Simulation summary

Q: What does HSE06-D3(BJ)//r²SCAN+rVV10 give for the reaction GeCl3* + H* → GeCl2* + HCl(g) (elimination from an adsorbed fragment; the group's Cl leaves with the other site's H) at neighbouring atoms of two dimers in one row (Ge-GeCl3 and Ge-H) on otherwise H-passivated Si(001)-(2 × 1) surface (2.36 nm² cell) (remark: its k-points omit Γ, so the gap may be too wide; the path's product lies well above the lowest)?
A: The calculated gap of the thin slab with its surface states (after the step, with any gaseous product gone) is 0.91 eV, the highest occupied level of the slab (after the step, with any gaseous product gone, relative to vacuum) is -5.55 eV and the lowest unoccupied level of the slab (after the step, with any gaseous product gone, relative to vacuum) is -4.64 eV.

Q: What does HSE06-D3(BJ)//r²SCAN+rVV10 give for the reaction O-WF3(OH)2* + H2O → O-WF2(OH)3* + HF (co-reactant's ligand exchange; following O-H* + WF6 → O-WF5* + HF and then O-WF5* + H2O → O-WF4(OH)* + HF and then O-WF4(OH)* + H2O → O-WF3(OH)2* + HF; the grafted W is bonded to one O of the surface) on hydroxylated α-cristobalite SiO₂(101) (single silanols, 4.9 OH/nm²) (1.63 nm² cell)?
A: The calculated gap of the thin slab with its surface states (before the step) is 5.52 eV, the highest occupied level of the slab (before the step, relative to vacuum) is -9.49 eV, the lowest unoccupied level of the slab (before the step, relative to vacuum) is -3.97 eV, the calculated gap of the thin slab with its surface states (at the transition state) is 4.97 eV, the calculated gap of the thin slab with its surface states (after the step, with any gaseous product gone) is 5.19 eV and the highest occupied level of the slab (after the step, with any gaseous product gone, relative to vacuum) is -8.94 eV.

Q: What does r²SCAN+rVV10 give for the reaction O-Si(SiCl3)Cl2* + H2O → O-Si(SiCl3)Cl(OH)* + HCl (co-reactant's ligand exchange; following O-H* + Si2Cl6 → O-Si(SiCl3)Cl2* + HCl; the grafted Si is bonded to one O and two OH of the surface; SiCl3 = trichlorosilyl) on α-Al₂O₃(0001) hydroxylated to 15.3 bridging OH/nm² (1.37 nm² cell)?
A: The calculated gap of the thin slab with its surface states (before the step) is 4.99 eV and the calculated gap of the thin slab with its surface states (after the step, with any gaseous product gone) is 4.86 eV.

Task: estimate the HSE06-D3(BJ)//r²SCAN+rVV10 result for the etch step (*Ge)SiH2F + HCl(g) → *GeH + SiH2ClF(g) (HCl breaking the last Si-Ge back bond) on H-covered Ge(111) with one adatom bound to each topmost Ge (1.25 nm² cell) (remark: its k-points omit Γ, so the gap may be too wide).
Answer: calculated gap of the thin slab with its surface states (before the step) 1.82 eV, highest occupied level of the slab (before the step, relative to vacuum) -4.96 eV, lowest unoccupied level of the slab (before the step, relative to vacuum) -3.14 eV, calculated gap of the thin slab with its surface states (at the transition state) 1.82 eV, calculated gap of the thin slab with its surface states (after the step, with any gaseous product gone) 1.82 eV and highest occupied level of the slab (after the step, with any gaseous product gone, relative to vacuum) -4.88 eV

Task: estimate the r²SCAN+rVV10 result for the etch step (*N)SiF3 + H2S(g) → *NH + SiF3(SH)(g) (H2S breaking the last Si-N back bond; once the site has reacted with 2 HF; the site also has a dative bond) on β-phase Si₃N₄ (0001) surface functionalized with NH₂ at 6.0 groups/nm² and NH at 6.0 groups/nm² (1.50 nm² cell) (remark: the reference surface relaxed to a lower form).
Answer: calculated gap of the thin slab with its surface states (before the step) 4.06 eV

Task: estimate the HSE06-D3(BJ)//r²SCAN+rVV10 result for the reaction O-SiH(NMe2)2* + H2O → O-SiH(NMe2)(OH)* + HNMe2 (co-reactant's ligand exchange; following O-H* + SiH(NMe2)3 → O-SiH(NMe2)2* + HNMe2; the grafted Si is bonded to one O of the surface) on hydroxylated m-HfO₂(1̄11) with 2.3 terminal and 2.3 bridging OH per nm² (1.31 nm² cell).
Answer: calculated gap of the thin slab with its surface states (before the step) 4.57 eV, highest occupied level of the slab (before the step, relative to vacuum) -5.86 eV, lowest unoccupied level of the slab (before the step, relative to vacuum) -1.28 eV, calculated gap of the thin slab with its surface states (at the transition state) 4.93 eV, calculated gap of the thin slab with its surface states (after the step, with any gaseous product gone) 5.49 eV and highest occupied level of the slab (after the step, with any gaseous product gone, relative to vacuum) -7.03 eV